Computed values

With DFT (r2SCAN), we obtain for the (112̄0) TiWC₂ surface (space group R3̄m) (6.1 Å film) an electron work function of 4.18 eV.

With r2SCAN+SOC, we obtain for a sheet of TaTi2Se6 (space group C2/m) (2 layers) an electron work function of 5.14 eV.